DFT results

ordered Sn0.25Ge0.625Si0.125 [R3m, rhombohedral]
functional: r²SCAN
length of lattice vector a: 4.153 angstrom
lattice parameter c: 40.84 angstrom
crystallographic density D_x: 5.133 g/cm³
mean NN distance: 2.503 angstrom